We ran B3LYP on BaGa2Si2O8 (C2/c) and found that its theoretical VBM–CBM gap is 6.14 eV. When monoclinic SrCrO4 is calculated with HSEsol, the theoretical VBM–CBM gap is 4.43 eV. Experimentally, it has a band gap of 2.44 eV.